First-principles data

MnMoO4 (manganese molybdate) in P-421m; r²SCAN+U; E_f -2.02 eV atom⁻¹; vs measured: MnMoO4 (C2/m): formation enthalpy -284.8 kcal/mol, or -2.058 eV/atom (298 K, solution calorimetry)
Mg2(CH2O2N)(BO3) in Ama2; r²SCAN+rVV10; E_f -1.92 eV atom⁻¹
Te2S3 in I4/mmm; r²SCAN+rVV10; E_f 0.27 eV atom⁻¹
Zr3Mn2Rh8Ga4Sn in P3m1; r2SCAN meta-GGA; E_f -0.75 eV atom⁻¹
Cu3MoO6 in P-1; r2SCAN meta-GGA; E_f -1.26 eV atom⁻¹
CsMg(BF4)3 in R-3; r2SCAN meta-GGA; E_f -3.27 eV atom⁻¹
Zn3Mo2O9 in P21/m; r2SCAN meta-GGA; E_f -1.93 eV atom⁻¹
ZrTa2N2 in P63/mmc; DFT (PBEsol); E_f -1.33 eV atom⁻¹
ScCuGe in F-43m; r2SCAN meta-GGA; E_f -0.63 eV atom⁻¹
Si(CN2)2 (silicon dicarbodiimide) in Pn-3m; r²SCAN+rVV10; E_f -0.20 eV atom⁻¹
PrZn3WN5 in P1; r2SCAN meta-GGA; E_f -0.58 eV atom⁻¹
Cu3Co9O16 in P-4m2; r²SCAN+U; E_f -1.15 eV atom⁻¹